Task: estimate the WC result for the (001) facet of cadmium diarsenide (P41212, No. 92) (5.1 Å film) (remark: doubtful: it includes the strain energy of another functional's geometry).
Answer: E_surf 0.33 J/m²